Calculated properties

LiSr<sub>2</sub>Mg<sub>7</sub>P<sub>2</sub> (space group No. 129)
functional: r2SCAN
net magnetic moment μ: 0.00 μB per atom

InSnSeCl (space group No. 31)
functional: rev-vdW-DF2
net magnetic moment μ: 0.00 μB per atom